{"compound": "I-doped Cu(100) (one substitutional I in the topmost layer)", "system": "I moves off-site on relaxation", "method": "rev-vdW-DF2", "remark": "metastable, as the impurity lies lower away from the site", "height of the iodine atom over the uppermost atoms of the pristine surface [Å]": 1.45, "off-site displacement of I [Å]": 1.45, "distance between I and the closest Cu atom [Å]": 2.87, "atoms-in-molecules (AIM) charge of iodine [e]": -0.29, "Δr_max (host atoms) [Å]": 0.07}